{"compound": "PdCa6O8", "space_group": "Fm-3m", "method": "r2SCAN meta-GGA", "distance to the next valence band [eV]": 0.00}
{"compound": "Rb2BiMoO8P", "space_group": "Ibca", "method": "r2SCAN meta-GGA", "distance to the next valence band [eV]": 0.00}
{"compound": "WAl2O6", "space_group": "P42/mnm", "method": "r2SCAN meta-GGA", "distance to the next valence band [eV]": 0.39}
{"compound": "MoSeS", "space_group": "P-6m2", "method": "r²SCAN+rVV10", "distance to the next valence band [eV]": 0.38}